DFT (r2SCAN) predicts that CuNiAsS2 (Cmc21) has an optical reflectivity R at 450 nm of 44 %, an optical reflectivity R at 550 nm of 44 %, an optical reflectivity R at 633 nm of 48 % and an optical reflectivity R at 650 nm of 48 %.

DFT (r2SCAN) gives Cu$_7$ZnAl$_4$ (P$\bar{1}$) an optical reflectivity R at 450 nm of 60 %, an optical reflectivity R at 550 nm of 63 %, an optical reflectivity R at 633 nm of 63 % and an optical reflectivity R at 650 nm of 63 %.

DFT (r2SCAN) gives Hf$_2$CP (P6$_3$/mmc) an optical reflectivity R at 450 nm of 41 %, an optical reflectivity R at 550 nm of 40 %, an optical reflectivity R at 633 nm of 43 % and an optical reflectivity R at 650 nm of 43 %.

DFT (r2SCAN) predicts that Y$_4$Sn$_2$N (I4/mmm) has an optical reflectivity R at 450 nm of 34 %, an optical reflectivity R at 550 nm of 46 %, an optical reflectivity R at 633 nm of 47 % and an optical reflectivity R at 650 nm of 46 %.

DFT (r2SCAN) predicts that Ir$_2$SnP (P2$_1$/c) has an optical reflectivity R at 450 nm of 51 %, an optical reflectivity R at 550 nm of 53 %, an optical reflectivity R at 633 nm of 52 % and an optical reflectivity R at 650 nm of 52 %.

DFT (r2SCAN) predicts that La$_4$Pt$_7$ (C222) has an optical reflectivity R at 450 nm of 44 %, an optical reflectivity R at 550 nm of 43 %, an optical reflectivity R at 633 nm of 41 % and an optical reflectivity R at 650 nm of 41 %.

r2SCAN+rVV10 gives Zr2AsTe2 (R-3m) an optical reflectivity R at 450 nm of 39 %, an optical reflectivity R at 550 nm of 37 %, an optical reflectivity R at 633 nm of 39 % and an optical reflectivity R at 650 nm of 39 %.

DFT (r2SCAN) predicts that NbIrZn (P$\bar{6}$2m) has an optical reflectivity R at 450 nm of 54 %, an optical reflectivity R at 550 nm of 57 %, an optical reflectivity R at 633 nm of 56 % and an optical reflectivity R at 650 nm of 55 %.

DFT (r2SCAN) gives Ca$_2$Ag$_2$Au$_{15}$ (R$\bar{3}$m) an optical reflectivity R at 450 nm of 45 %, an optical reflectivity R at 550 nm of 60 %, an optical reflectivity R at 633 nm of 78 % and an optical reflectivity R at 650 nm of 80 %.

DFT (r2SCAN) predicts that Ag$_3$Zn$_2$Al$_3$ (P$\bar{1}$) has an optical reflectivity R at 450 nm of 73 %, an optical reflectivity R at 550 nm of 81 %, an optical reflectivity R at 633 nm of 82 % and an optical reflectivity R at 650 nm of 82 %.

DFT (r2SCAN) gives Mo$_3$Al$_2$GeSi$_3$ (C2) an optical reflectivity R at 450 nm of 48 %, an optical reflectivity R at 550 nm of 47 %, an optical reflectivity R at 633 nm of 47 % and an optical reflectivity R at 650 nm of 47 %.

DFT (r2SCAN) gives B2 LiMg (Pm$\bar{3}$m) an optical reflectivity R at 450 nm of 73 %, an optical reflectivity R at 550 nm of 80 %, an optical reflectivity R at 633 nm of 75 % and an optical reflectivity R at 650 nm of 72 %.